Calculated properties

According to HSE06 on r²SCAN geometries, In-doped 3C-SiC (F-43m) with 3.7% of the Si sites substituted (1.8×10²¹ cm⁻³) (periodically repeated neutral dopants, lattice constants fixed at the undoped r2SCAN values, no SOC) (remark: not checked against measurements; unreliable, as the coarse k-mesh may polarize the carriers falsely; its carriers are neither clearly free nor bound) has a conduction band edge spin splitting (minority minus majority) of 0.005 eV.